Simulation summary

| formula | symmetry | system | method | remark | theoretical band gap [eV] |
|---|---|---|---|---|---|
| CdNa2O4Zr | I-4, no. 82 | - | DD-r²SCANH | - | 5.72 |
| SrCdSi | I-4m2 | on the lattice of SrAgSi | DFT-HSE06 | - | 0.00 |
| GeNbRh | F-43m, no. 216 | +1% uniaxial strain along [110] | DFT-HSE06 | - | 1.32 |
| AuK4RbSb2 | R-3m, no. 166 | - | DFT (LDA) | - | 0.70 |
| ordered Mg0.5Cd0.5Ge2 | P2/m, no. 10 | - | mBEEF | - | 0.00 |
| K3NbS4 | I-43m, no. 217 | on the lattice of Tl3NbS4 | DFT-PBEsol | - | 2.12 |
| ordered Mg0.75Zn0.25Au | P4/mmm, no. 123 | - | DFT (LDA) | - | 0.00 |
| Mg3S4Sr | P4/mmm, no. 123 | - | DFT-HSE06 | - | 3.17 |
| AuCuGaInSe2Te2 | P1, no. 1 | - | DFT-HSE06 | doubtful: this method may have relaxed the cell to another structure than the given one | 0.70 |
| PdTi3 | I4/mmm, no. 139 | - | HISS | - | 0.00 |
| As4CdMgSi2 | I-4, no. 82 | -2.4% uniaxial strain along [110] | DFT-PBEsol | - | 1.20 |
| BaPb2Te3 | P-3m1, no. 164 | on the lattice of BaSn2Te3 | MS-B86bl | - | 1.33 |